First-principles data

H/Si(001)-(2×1) with unrebonded SB-type steps, reaction H* + H* → H2(g) (recombinative desorption) at two neighbouring atoms of a step's edge (Si-H and Si-H), 4.73 nm² surface cell | rev-vdW-DF2//r2SCAN+rVV10 (remark: not checked against measurements) | ΔE to the non-interacting products (reaction energy) 2.25 eV
the reaction MoO2Cl2* + B* → MoO2Cl* + BCl* on Mo(321) | r2SCAN+rVV10//rev-vdW-DF2 (remark: this method puts whole depositions too far uphill) | reaction energy relative to isolated adsorbed species, without coadsorbate interactions 0.21 eV
the reaction Ti(N(CH3)2)3(Cp)* → Ti(CH3NCH2)(N(CH3)2)2(Cp)* + H* on Al-terminated γ-TiAl(110) | r2SCAN+rVV10//rev-vdW-DF2 (remark: this method puts whole depositions too far uphill; the slab's lower magnetic state isn't used) | reaction energy relative to isolated adsorbed species, without coadsorbate interactions -0.21 eV
SiH3Cl(ads) → SiH3(ads) + Cl(ads) on NiSi(010) (Ni/Si termination, b < a < c) | r2SCAN+rVV10//rev-vdW-DF2 (remark: not checked against measurements; a pose with a barely broken bond is lower) | reaction energy relative to isolated adsorbed species, without coadsorbate interactions -0.60 eV
amorphous SiO2 surface with an OH density of 4.1 nm⁻², reaction O-H* + HfCp2Cl2 → O-Hf(C5H5)2Cl* + HCl (HfCp2Cl2 = dichlorobis(cyclopentadienyl)hafnium), 1.45 nm² supercell | HSE06-D3(BJ)//r2SCAN+rVV10 (remark: not checked against measurements; one patch of a glass that a learned potential made; the slab has a lower form) | reaction energy from the separated reactants to the adsorbed products -0.53 eV | reaction energy including product desorption, relative to the separated reactants -0.26 eV | energy of desorption of the volatile product 0.27 eV
cyclo[C(C)CCHCHCH]* → CCHCHCHCC* on Rh(211) | RPBE//rev-vdW-DF2 (remark: not checked against measurements) | reaction energy relative to isolated adsorbed species, without coadsorbate interactions -0.54 eV
the reaction Ru(EtCp)2* + O* → Ru(cyclo[C(CH2CH3)CCHCHCH])(EtCp)* + OH* on Ru(10-15) | r2SCAN+rVV10//rev-vdW-DF2 (remark: this method puts whole depositions too far uphill) | reaction energy relative to isolated adsorbed species, without coadsorbate interactions -1.92 eV
clean Cu(111), reaction Hf(NMe2)4 → C8H23HfN4* + H* (by C-H scission; Hf(NMe2)4 = tetrakis(dimethylamido)hafnium) at a full inhibitor layer of trichloro(propyl)silane (bound by Si(nPr)Cl3 → SiC3H7Cl2* + Cl*; 2.0 per nm²), 1.48 nm² supercell | optB88-vdW//r2SCAN+rVV10 (remark: not checked against measurements; the inhibitors move aside, over an unknown barrier) | reaction energy from the separated reactants to the adsorbed products -1.12 eV
surface reaction H2* → 2 H* over the Si-terminated (111) plane of CoSi2 | rev-vdW-DF2 (remark: not checked against measurements) | reaction energy relative to isolated adsorbed species, without coadsorbate interactions -0.66 eV
*AlClF2 → *AlF2 + *Cl on Al3Ti(110) (Al-terminated) | optB88-vdW//rev-vdW-DF2 (remark: this method puts whole depositions too far uphill) | reaction energy relative to isolated adsorbed species, without coadsorbate interactions 0.44 eV
H-transfer step from adsorbed CH2NH to the Ir(111) surface, CH2NH* → CHNH* + H* | r2SCAN+rVV10//rev-vdW-DF2 (remark: not checked against measurements) | reaction energy relative to isolated adsorbed species, without coadsorbate interactions -0.24 eV
Cu2O(100) with 5.6 bridging OH/nm² (model of native copper oxide), reaction C6H11O* + H2 → C6H12O + H* at a full inhibitor layer of 3-hexyne (bound by hexyne + H* → C6H11*; 2.8 per nm²), 1.43 nm² supercell | optB88-vdW//r2SCAN+rVV10 (remark: r2SCAN+rVV10 missed its lab check on layers' densities and losses; the gaseous product is hardly bound there) | reaction energy from the separated reactants to the adsorbed products 0.80 eV
the reaction cyclo[CCHCHCHCHCH]* → cyclo[CCHCHCCHCH]* + H* on W(110) | r2SCAN+rVV10//rev-vdW-DF2 (remark: not checked against measurements) | reaction energy relative to isolated adsorbed species, without coadsorbate interactions -0.27 eV
SiClCH2CHCH2* → CH2CHCH2* + SiCl* on Si-terminated PtSi(011) (lattice parameters b < a < c) | r2SCAN+rVV10//rev-vdW-DF2 (remark: not checked against measurements) | reaction energy relative to isolated adsorbed species, without coadsorbate interactions 0.30 eV
β-Ga2O3(010), hydroxylated, terminal OH 5.8 nm⁻², bridging OH 5.8 nm⁻², reaction O-H* + Sn(tBu)(NMe2)3 → O-Sn(tBu)(NMe2)2* + HNMe2 (first ligand exchange), 1.37 nm² surface cell | RPBE//r2SCAN+rVV10 (remark: not checked against measurements; other bonds change too) | E_rxn (separated products vs. separated reactants) -0.08 eV | reaction energy from separated reactants to adsorbed products, before desorption 0.90 eV
amorphous TiO2 surface with an OH density of 4.1 nm⁻², reaction O-H* + Ti(NMe2)4 → O-Ti(NMe2)3* + HNMe2 (Ti(NMe2)4 = tetrakis(dimethylamido)titanium), 1.46 nm² supercell | optB88-vdW//r2SCAN+rVV10 (remark: not checked against measurements; one patch of a glass that a learned potential made) | reaction energy from the separated reactants to the adsorbed products -2.54 eV | reaction energy including product desorption, relative to the separated reactants -1.90 eV | energy of desorption of the volatile product 0.64 eV
amorphous InGaZnO4 surface with an OH density of 6.9 nm⁻², reaction [C4H9S]* + Hf(NMe2)4 → NMe2* + [C4H9S]Hf(NMe2)3 (Hf(NMe2)4 = tetrakis(dimethylamido)hafnium) at a full inhibitor layer of butanethiol (bound by BuSH + OH* → C4H9S* + H2O; 5.2 per nm²), 1.16 nm² supercell | rev-vdW-DF2//r2SCAN+rVV10 (remark: not checked against measurements; one patch of a glass that a learned potential made; the separated products may be too high; the slab has a lower form) | reaction energy including product desorption, relative to the separated reactants 1.06 eV
amorphous Al2O3 surface with an OH density of 7.2 nm⁻², reaction SiMe3(NEt2) → SiMe3* + NEt2* (SiMe3(NEt2) = (diethylamino)trimethylsilane), 1.11 nm² supercell | HSE06-D3(BJ)//r2SCAN+rVV10 (remark: not checked against measurements; one patch of a glass that a learned potential made; the slab has a lower form) | adsorbed-product state energy with respect to the isolated reactants (with annealing of the surface) -1.03 eV
amorphous Si3N4, surface groups: 4.3 NH2/nm² + 4.3 NH/nm², reaction PhSH → SPh* + H* (by S-H scission, opening one of the surface's Si-N bonds; PhSH = benzenethiol), 1.16 nm² supercell | HSE06-D3(BJ)//r2SCAN+rVV10 (remark: not checked against measurements; its edge-sharing tetrahedra may be unusually reactive; one patch of a glass that a learned potential made; the slab has a lower form) | adsorbed-product state energy with respect to the isolated reactants (with annealing of the surface) -0.85 eV
surface decomposition of SiCl3CH3* to SiCl2CH3* + Cl* on the Si termination of TiSi2(111) in the C54 phase | optB88-vdW//rev-vdW-DF2 (remark: not checked against measurements) | reaction energy relative to isolated adsorbed species, without coadsorbate interactions -0.35 eV
reaction Al(C2H5)2(dmap)* → Al(C2H5)2* + dmap* on Al-terminated θ-CuAl2(001), dmap: 1-dimethylamino-2-propoxide | optB88-vdW//rev-vdW-DF2 (remark: this method puts whole depositions too far uphill) | reaction energy relative to isolated adsorbed species, without coadsorbate interactions 0.37 eV
H-transfer step from adsorbed CH3NC(CH3)NCH2 to the Ni(111) surface, CH3NC(CH3)NCH2* → CH3NC(CH3)NCH* + H* | r2SCAN+rVV10//rev-vdW-DF2 (remark: not checked against measurements) | reaction energy relative to isolated adsorbed species, without coadsorbate interactions -0.03 eV
otherwise H-passivated 4H-SiC(000-1) surface with bilayer-high steps, reaction SiF4(g) → SiF3* + F* (dissociative adsorption; SiF3 goes to the C atom and F to the Si atom) at an atom of a step's edge and a top atom bonded to it (bare Si and bare C), 2.62 nm² surface cell | ωB97M-V//r2SCAN+rVV10 (remark: not checked against measurements) | reaction energy relative to the separated reactants -3.65 eV
the reaction Ni(CH2CHCH2)2* → Ni(CH2CHCH2)* + CH2CHCH2* on Si-terminated NiSi2(111) | RPBE//rev-vdW-DF2 (remark: this method puts whole depositions too far uphill) | reaction energy relative to isolated adsorbed species, without coadsorbate interactions -0.61 eV